First-principles data

- AlAs, (001) biaxial strain, ε = -4.5%: LDA computed smallest direct gap 2.290 eV [measured: unstrained AlAs (F-43m): smallest direct gap 3.02 eV (300 K)]
- ReW₂NbTe₈ in Pmm2: LAK computed smallest direct gap 0.722 eV
- Zn₄SeS₃ in P-43m: PBE computed smallest direct gap 1.931 eV
- Zr₂LaKO₆ in P4/mmm, pressurized to 5 GPa: PBE0@PBE computed smallest direct gap 5.858 eV